DFT results

CdSe3Zn2(11-20) slab (space group P3m1), 8.2 Å film / r²SCAN / ionization potential 5.99 eV
CsKSiF2Br2Cl2 (space group F222) / PET-MAD-S 1.6 (machine-learned potential) / volume 27.8 Å³ per atom
AsClS (space group P3m1) / MACE-MPA-0+D3(BJ) (machine-learned potential) (remark: doubtful: it relaxed to a cell whose proportions differ from the given one's by over 8%) / volume 24.6 Å³ per atom
AsNb2P (space group Cm) / PET-MAD-S 1.6 (machine-learned potential) / shear modulus (Hill average) 94.66 GPa / Young's modulus (Hill average) 237.9 GPa / Poisson's ratio (Hill average) 0.257